Calculated properties

* LaMnAl3 (space group Pm-3m, #221): r2SCAN meta-GGA elastic modulus c11 205 GPa, elastic modulus c12 -2.3 GPa, elastic modulus c44 32.7 GPa
* MoNiRu2 (space group P4/mmm, #123): r2SCAN meta-GGA molybdenum electric field gradient (Vzz) -1.03 ×10²¹ V/m², ηQ(Mo) 0.00, unsigned quadrupole coupling constant (QCC) of Mo 0.548 MHz, highest nuclear quadrupole resonance frequency of molybdenum 0.165 MHz, nickel electric field gradient (Vzz) -0.26 ×10²¹ V/m², ηQ(Ni) 0.00
* Zn7Ga3 (space group C2/m, #12): r2SCAN meta-GGA plasma energy 8.26 eV, root mean square (RMS) electron velocity on the Fermi surface 13.3 ×10⁵ m/s, resistivity–mean free path product (ρλ) 10.3 ×10⁻¹⁶ Ω m², ωp,min 6.35 eV, maximum plasma energy ħω_p 9.18 eV, ρλ product along the best axis 8.58 ×10⁻¹⁶ Ω m²
* K(O2)4 (space group P1, #1): r2SCAN+rVV10 hole mass along an axis tilted 18° from [11−1] 1.1 m0, hole mass along an axis tilted 20° from [111] 5.0 m0, hole mass along an axis tilted 10° from [1−10] 17 m0
* C16H14Br2N2 (space group P21/c, #14): r2SCAN+rVV10 nitrogen electric field gradient (Vzz) -9.34 ×10²¹ V/m², ηQ(N) 0.31, unsigned quadrupole coupling constant (QCC) of N 4.61 MHz, highest nuclear quadrupole resonance frequency of nitrogen 3.82 MHz, bromine electric field gradient (Vzz) 72.8 ×10²¹ V/m², ηQ(Br) 0.11
* MnTl2SnPo4 (space group I-42m, #121): r2SCAN+rVV10 tin electric field gradient (Vzz) 1.22 ×10²¹ V/m², ηQ(Sn) 0.00, polonium electric field gradient (Vzz) 95.6 ×10²¹ V/m², ηQ(Po) 0.09
* SrB2Se4 (space group Cc, #9): r2SCAN meta-GGA ΔHf -0.80 eV atom⁻¹
* HoNiGe3 (space group Cmmm, #65): r2SCAN meta-GGA V/N 17.6 Å³ per atom
* MnRuRhAl (space group F-43m, #216): r2SCAN meta-GGA number of 3p electrons per aluminum atom in filled states 2.2, centroid of the occupied Al 3p PDOS (EF = 0) -3.64 eV
* CuCoCrO4 (space group P4122): r2SCAN+U average Bader volume per Cu atom 7.8 Å³, average Bader volume per Co atom 10.9 Å³, average Bader volume per Cr atom 7.4 Å³, average Bader volume per O atom 11.4 Å³
* InNb(PO4)2(SO4) (space group Cc, #9): r2SCAN shifted to the HSE06 gap threshold energy for direct absorption of 1 per micrometer 4.36 eV, theoretical absorption onset relative to the band gap 0.06 eV, threshold energy for direct absorption of 10 per micrometer 4.73 eV, 589 nm absorption coefficient due to k-conserving transitions 0.00 per μm, maximum theoretical PV efficiency for a 0.5-micrometer-thick absorber (direct absorption only) 0.0 %
* Mg8RhCu2 (space group C2/m, #12): r2SCAN meta-GGA free-carrier plasma energy without interband screening 5.79 eV, smallest principal value of unscreened ħω_p 4.99 eV, lowest-energy plasmon 12.06 eV, LSPR quality factor −ε′/ε″ (λ = 633 nm) 0.63, solar absorptance αs (opaque) 24 %, visible light transmission (VLT) through a 10 nm film 22 %